First-principles data

Q: What does HSE give for the neutral Al vacancy (site 3 of 3) in monoclinic Ga5Al3As4Sb4 in No. 8 (cell size N_atoms = 32)?
A: The theoretical maximum gap around the Fermi energy is 0.446 eV and the theoretical HOMO-LUMO gap is 0.000 eV.

Q: What does HSE give for the (11-20) surface of Nb3TiC2Ge2 in P3m1 (6.3 Å film)?
A: The E_vac − EF is 4.0 eV.

Q: What does GGA-PBEsol give for monoclinic PtNiCu2Al6 in No. 8?
A: The average volume per atom is 15 Å³ per atom.

Q: What does rMS-RPBEl give for the neutral Cd vacancy (site 6 of 6) in rhombohedral Cd6HgTe7 in No. 160 (42-atom supercell, referenced to the pure elements) (remark: doubtful: it includes the strain energy of another functional's geometry)?
A: The formation energy is 2.4 eV.

Task: estimate the HSE result for the (11-20) surface of MnNiSn in P63/mmc (4.3 Å film).
Answer: theoretical band gap Eg 0.0 eV

Task: estimate the GGA-PBEsol result for a thin (101)-oriented layer of LaPd4In2 (~9 Å thick, indexed on the ordered crystal's axes, outermost In replaced by Cd).
Answer: average nearest-neighbor distance ⟨dNN⟩ 2.738 Å, out-of-plane distance between the outermost atoms 6.831 Å and nearest-neighbor distance between a substituted site and the rest of the film 2.761 Å

Q: What does GGA-PBEsol give for the (311) surface of L12 AuCu3 in Pm-3m (5.6 Å film)?
A: The E_vac − EF is 4.8 eV.

Q: What does LDA give for hexagonal PtCuZn3Sn2 in No. 194?
A: The D(E) averaged from about 0.4 eV below to about 0.4 eV above EF is 0.263 states/eV per atom.

Task: estimate the AM05 result for Pb substituting for In in Y6PtIn2 in P-62m (1 in 6).
Answer: D(E) averaged from about 0.4 eV below to about 0.4 eV above EF 1.351 states/eV per atom

Task: estimate the BEEF-vdW result for substitutional Ti on the Yb site in cubic YbCo2 in No. 227 (x_Ti = 12.5%) (remark: doubtful; 4f moments left out).
Answer: D(E) averaged from about 0.4 eV below to about 0.4 eV above EF 1.165 states/eV per atom, spin polarization ratio near the Fermi energy -63.73 %, net μ_spin per cell 18.8 Bohr magnetons and maximum spin magnetic moment on a single atom 1.401 Bohr magnetons

Task: estimate the HSE result for Cs2K2HgAs2 in R-3m.
Answer: theoretical maximum gap around the Fermi energy 1.268 eV and theoretical HOMO-LUMO gap 1.268 eV

Q: What does SG4 give for substitutional In on the Hg site in monoclinic CdHgZnS3 in No. 4 (1 out of 6)?
A: The theoretical maximum gap around the Fermi energy is 0.784 eV and the theoretical HOMO-LUMO gap is 0.000 eV.

Q: What does HSE give for tetragonal YScRhPt(1 1 0) surface in No. 99 (11.7 Å thin film) (remark: doubtful)?
A: The D(E) averaged from about 0.2 eV below to about 0.2 eV above EF is 0.414 states/eV per atom.

Q: What does r²SCAN give for the (101) surface of MgPd5Ag4 in P4/mmm (12.3 Å film)?
A: The surface energy per unit area is 1.5 J m⁻².

Q: What does HSE12s give for the neutral I vacancy (next to 3 Ge) in a sheet of SrGe2I6 (cell size N_atoms = 27)?
A: The conduction band minimum below the vacuum level is 4.2 eV.

Task: estimate the GGA-PBEsol result for the (100) surface of RbAgO2 in Cmcm (4.6 Å film).
Answer: VBM depth below vacuum 3.5 eV

Task: estimate the PET-OMat-S+D3(BJ) (machine-learned potential) result for orthorhombic Al2BAs3 in No. 44.
Answer: average volume per atom 19 Å³ per atom

Task: estimate the r²SCAN result for a neutral Mg interstitial in MgSc2RuC in P4/mmm (30-atom cell, from the pure elements).
Answer: formation energy 6.1 eV

Q: What does GGA-PBEsol give for trigonal BaMgZn2Ga2(11-20) surface in No. 164 (8.8 Å thin film)?
A: The D(E) averaged from about 0.2 eV below to about 0.2 eV above EF is 0.513 states/eV per atom.

Task: estimate the r2SCAN+D3(BJ) result for a 2D sheet of monoclinic SiTe (silicon monotelluride) in No. 5 (3-layer stack).
Answer: energy of cleavage 0.3 J m⁻²

Task: estimate the r²SCAN result for tetragonal LuFe4Ge2(1 0 0) surface in No. 136 (7.0 Å thin film).
Answer: D(E) averaged from about 0.2 eV below to about 0.2 eV above EF 0.796 states/eV per atom, spin polarization ratio near the Fermi energy -28.25 % and maximum spin magnetic moment on a single atom 2.713 Bohr magnetons

Task: estimate the r2SCAN+rVV10 result for orthorhombic Ti2Ni3 in No. 63.
Answer: D(E) averaged from about 0.2 eV below to about 0.2 eV above EF 0.659 states/eV per atom

Q: What does r²SCAN give for monoclinic ZrTi2NiSi4 in No. 6?
A: The a-axis lattice constant is 5.102 Å, the b-axis length is 3.688 Å and the lattice parameter c is 6.316 Å.

Task: estimate the r²SCAN result for tetragonal TaNb2Mo3 in No. 123.
Answer: average volume per atom 17 Å³ per atom